Computed values

When aqueous-phase rupture of the Hf–N linkage in Hf(OH)<sub>3</sub>-NHHf(OH)<sub>3</sub>, a molecular model of surface-oxidised hafnium nitride, by H<sub>2</sub>O<sub>2</sub> whose O–O bond stays unbroken (3 further explicit waters, etchant at 1 mol/L, a path on which the metal first binds the new group) is calculated with ωB97M-V/C-PCM//B3LYP-D4 (remark: this method missed its lab check; no saddle was found, so a constrained structure stands in for it; includes the metal's uptake of water; the metal may hold too few waters; forms with a further bridge, which can be much lower, were left out), the free energy of the third transition state (Hf-N bond breaking) with respect to the isolated reactants at 25 °C is -127.3 kJ/mol.